With r²SCAN, we obtain for an O atom (bonded to 3 In and 1 Zn; 3.75 Å from the defect) at interstitial H (charge -1; as a hydroxyl; nearest metals Zn at 2.5 Å, Ga at 2.7 Å, Zn at 2.7 Å, In at 2.8 Å and Zn at 2.8 Å) in a-InGaZnO4 (remark: not checked against measurements; a learned potential made the glass; metals trap two of the electrons, and in HSE06 such forms are almost never as stable as charge +1; includes a lasting rearrangement of the glass; without the cell's charged background, about 0.2 eV higher per unit of positive charge; with the core hole its sign may differ) an initial-state O 1s binding-energy shift (relative to its element's mean in the defect-free film) of -0.01 eV and an initial-state O 1s binding-energy shift (relative to the same atom without the defect) of 0.12 eV.